Computed values

At the LDA level, Al1 Ca1 H1 Si1 (P3m1, No. 156) shows an average volume per atom of 16.2 Å^3/atom.